rev-vdW-DF2 predicts that solid Zr(C6H10NO)2(NEt2)2 (C6H10NO has SMILES CN=C(C)C=C(C)[O-]) (molecular crystal, space group C2/c, 2 formula units per primitive cell) (remark: this method missed its lab check on differences between like compounds) has a change in zero-point energy on sublimation of -3.5 kJ/mol.

r2SCAN+rVV10 gives a free-standing (100) film of 6 cation layers cut from rutile (P42/mnm) GeO2 (2×2 cell, with 5 H2O taken up on each face per 51 Å² cell) (remark: not checked against measurements) a mean cation Bader charge in cation layer 1 (counted from the surface, mean of both faces) of 2.58 e, a mean cation Bader charge in cation layer 2 (counted from the surface, mean of both faces) of 2.59 e and a mean cation Bader charge in cation layer 3 (counted from the surface, mean of both faces) of 2.59 e.

ωB97M-V//ωB97X-D3(BJ) gives the gas-phase reaction Hf(CH₃O)(OH)₃ + H₂O → Hf(OH)₄ + CH₃OH (remark: this method missed its lab check on activation energies; the saddle lies below the separated products) an activation enthalpy at 298 K (from separated reactants, singlet path) of -13.3 kJ/mol.

RPBE at r2SCAN's lattice gives a S substitutional on C paired with a B substitutional on Si in 4H-carborundum (4H polytype, charge +1, Cs symmetry) a mean distance from B to 3 C neighbours (for the defect's B) of 1.683 Å.

PBEsol on HSE06 geometries gives Ge on Ga's site next to Mg on Ga's site in beta-Ga2O3 (C2/m) (charge +1, spin 1/2, on the Ga site with 4 O at a mean 1.84 Å and the Ga site with 6 O at a mean 2.00 Å, about C1 symmetry, nucleus: Ga with 4 O at 1.82 to 1.90 Å, 1.9 Å from the atom with the most spin, the higher in isotropic coupling's size of 2 such) a quadrupole coupling eQVzz/h of ⁶⁹Ga of 25.0 MHz and a net spin on the atom (in its Voronoi cell) of -0.003 electrons.

RPBE ΔSCF on r2SCAN+rVV10 geometries gives a Mo atom (in Cl2MoO; bonded to O and 2 Cl, and to 2 Si and 2 Ti of the surface) of reacted MoOCl4 (split into Cl2Mo (on Si and Ti), O (on Si and Ti) and 2 × Cl (on Ti)) on clean C54-TiSi₂(001) (coverage 0.64 per nm²) (remark: not checked against measurements; the thin slab distorts; the surface is metastable, as it has a lower form; other products may be lower; less sure for a transition metal in a compound) a core-level Mo 3d5/2 binding-energy shift (relative to Mo bonded to O and 4 Cl in gaseous MoOCl4, after adding the adsorbate-free surface's work function) of -8.27 eV.

r2SCAN gives an O atom (bonded to 2 Ga and 1 Zn at 1.82 to 2.00 Å) (the lower in coupling of 2 such) in amorphous oxide of Ga and Zn in the atomic ratio 5:1 (defect-free, quenched sample 8) (remark: such values missed their lab check; a learned potential made the glass) a quadrupole coupling C_Q of ¹⁷O of 5.30 MHz and a field-gradient asymmetry η of 0.54.

r2SCAN gives an In atom (bonded to 5 O; 3.68 Å from the defect) at an O vacancy (charge +2; the missing O was bonded to 4 In; nearest metals In at 2.3 Å, In at 2.7 Å, In at 2.7 Å, In at 2.8 Å and In at 3.4 Å) in amorphous oxide of In and Zn in the atomic ratio 5:1 (remark: not checked against measurements; a learned potential made the glass; without the cell's charged background, about 0.2 eV higher per unit of positive charge; with the core hole its sign may differ) an initial-state In 1s binding-energy shift (relative to its element's mean in the defect-free film) of 0.49 eV and an initial-state In 1s binding-energy shift (relative to the same atom without the defect) of 0.20 eV.

r2SCAN+rVV10 predicts that the reaction HfCl4 → HfCl3* + Cl* (dissociative adsorption) on clean tantalum (110) surface (1.23 nm² cell) has a zero-point correction to the adsorption energy before reaction of 0.01 eV and a zero-point correction to the reaction energy (from the separated reactants to the product) of 0.02 eV.

transition-state theory on r2SCAN+rVV10 predicts that the reaction Si-O + H2 → Si-H + H-O of one molecule with one Si-O bond in amorphous ZrSiO₄ network (at one 1.59 Å bond picked for a low transition state, with the attacked Si bonded to 4 O, and the leaving O to 1 Si and 1 Zr at an angle of 126° to the bond) (remark: not checked against measurements; a learned potential made the glass; other bonds change too; the highest of 2 saddles; the attacked bond doesn't fully break; no tunnelling or back reaction) has a log10 of the prefactor in s⁻¹ (including the zero-point term, 25 °C) of 11.1, a log10 of the prefactor in s⁻¹ (including the zero-point term, 400 °C) of 11.6 and a log10 of the prefactor in s⁻¹ (including the zero-point term, 900 °C) of 11.6.

binary-encounter-Bethe (BEB) theory on G0W0 levels//ωB97X-D3(BJ) predicts that gaseous ZrCl4(PMe3) (name: tetrachloro(trimethylphosphine)zirconium) (remark: not checked against measurements) has an electron-impact ionization rate coefficient (Maxwellian electrons, kT = 2 eV) of 6.6e-16 m³/s, an electron-impact ionization rate coefficient (Maxwellian electrons, kT = 3 eV) of 6.1e-15 m³/s, an electron-impact ionization rate coefficient (Maxwellian electrons, kT = 5 eV) of 4.3e-14 m³/s and an electron-impact ionization rate coefficient (Maxwellian electrons, kT = 10 eV) of 2.2e-13 m³/s.

RPBE gives B_Si at the Σ3 (111)[11̄0] STGB in fluorite-structured NiSi₂ (one solute atom per 0.88 nm²) (remark: not checked against measurements) a segregation energy from a substitutional site in bulk NiSi2 (negative if bound) (most stable site) of -0.09 eV.